a-InGaZnO4 model prepared by cooling at 3 K/ps, O atom (bonded to 1 In and 3 Zn; 3.56 Å from the defect) at interstitial H (charge -1; as a hydroxyl; nearest metals Ga at 2.4 Å, Zn at 2.5 Å, Ga at 2.5 Å, Zn at 2.7 Å and Zn at 2.8 Å)
functional: r²SCAN
remark: such values missed their lab check; a learned potential made the glass; it may ionize in a larger cell; metals trap two of the electrons, and in HSE06 such forms are almost never as stable as charge +1; includes a lasting rearrangement of the glass
¹⁷O QCC (C_Q): 2.63 MHz
asymmetry parameter η of the electric field gradient tensor: 0.62